Formula  Symmetry  Case  Theory  Result
ordered GaP0.6Sb0.4  R3m, rhombohedral  +1.6% uniaxial deformation along [11-20]  r2SCAN meta-GGA  lowest zone-center optical phonon frequency (negative if imaginary) 38.87 cm-1
HfZr2SiC4  P3m1  +0.75% biaxial strain in the (11-20) plane  r2SCAN meta-GGA  lowest zone-center optical phonon frequency (negative if imaginary) 51.13 cm-1
BiIn2LaTe4  P2/m, monoclinic  (001)-plane biaxial strain: +2.4%  BEEF-vdW  strain energy per atom 5.417 meV/atom; mean in-plane normal stress in the tension-positive convention 0.935 GPa
PbRhMnTi  F-43m, cubic  -  HISS  lowest zone-center optical phonon frequency (negative if imaginary) 189.2 cm-1